DFT results

compound, symmetry, case, theory, volume [Å³ per atom]
aluminum orthoniobate, I-4m2, initial space group Imm2, PBEsol, 11